crystal, symmetry, system, method, remark, result
TaCo, P63/mmc, -, mBEEF, -, calculated band gap 0.0 eV
SrV3O7, Pmmn, -, LAK, -, maximum local spin moment 1.029 μ_B
rhombohedral ReSc6O12, #148, "neutral vacancy on the scandium sublattice, 38 atoms per supercell", PBEsol, doubtful: the cell isn't fully relaxed, net magnetic moment of the simulation cell (spin only) 1 μ_B; maximum local spin moment 0.249 μ_B
tetragonal ScLiK2Cl6, #87, "thallium atom occupying a potassium lattice site, 1 out of 10", LDA, doubtful: it includes the strain energy of another functional's geometry, substitution energy E_sub 2.3 eV
orthorhombic MoTa7, #65, "hafnium atom occupying a tantalum lattice site (next to 8 Ta), doped with 7.14% hafnium", r²SCAN+SOC, -, "near-Fermi-level density of states (DOS, window half-width ≈ 0.4 eV) 1.185 states/eV per atom"
tetragonal AlPd12Sc3, #123, "gold atom occupying a palladium lattice site (site 2 of 5), 1 out of 24", rMS-RPBEl, -, "near-Fermi-level density of states (DOS, window half-width ≈ 0.4 eV) 0.658 states/eV per atom"
V5Cu, Cmmm, -, PBEsol, -, bulk modulus B 193 GPa
monoclinic ZrHfLaKO6, #8, -, r²SCAN-L, -, direction-averaged hole mass m_h (harmonic mean) 2.540 m0